Calculated properties

compound	system	functional	remark	intensity-weighted ⟨ν̃_harm⟩ [1/cm]
NH2/NH-terminated amorphous Si3N4 (4.3 NH2/nm², 4.3 NH/nm²)	band of the antisymmetric C-H stretch of CH3 bonded to N (the highest in wavenumber of 3 such; 2 modes per cell) at the reacting site after the step N-H* + Hf(NMe2)4 → N-Hf(NMe2)3* + HNMe2, 1.2 nm² surface cell	rev-vdW-DF2	such values missed their lab check in r2SCAN+rVV10; one small patch, and a learned potential made the glass; the product may have lower forms	3044